Calculated properties

When CaNi2Al (Pmmn, orthorhombic) is calculated with r2SCAN, the unscreened plasma frequency is 3.80 eV, the RMS Fermi velocity is 4.93 ×10⁵ m/s, the resistivity–mean free path product (ρλ) is 18.0 ×10⁻¹⁶ Ω m², the minimum plasma energy ħω_p is 1.83 eV, the highest plasma frequency ωp in any direction is 4.81 eV and the product of resistivity and electron mean free path along the most favourable axis is 12.3 ×10⁻¹⁶ Ω m².

We ran r2SCAN+U shifted to the HSE06 gap on Cs3CrO4 (C2, monoclinic) and found that its long-wavelength limit of the optical refractive index n∞ is 1.76, its clamped-ion dielectric permittivity ε(∞) is 3.11, its refractive index n (λ = 589 nm) is 1.81, its birefringence Δn at long wavelengths is 0.017, its 589 nm birefringence is 0.029 and its photon energy hν at the 1 per micron onset of direct absorption is 2.47 eV.

We ran r2SCAN on Fe4Ni (I4/m, tetragonal) and found that its B0 is 185 GPa. Measurements on Fe0.8Ni0.2 (alloy, ε (hcp), P63/mmc) find a bulk modulus of 171.8 GPa (high-pressure phase, extrapolated to zero pressure, diamond-anvil XRD).

When Ti3PdZn4 (P4/mmm) is calculated with r2SCAN, the stiffness coefficient c11 is 148 GPa, the stiffness coefficient c12 is 114 GPa, the stiffness coefficient c13 is 117 GPa, the stiffness coefficient c33 is 134 GPa, the stiffness coefficient c44 is 100 GPa and the stiffness coefficient c66 is 102 GPa.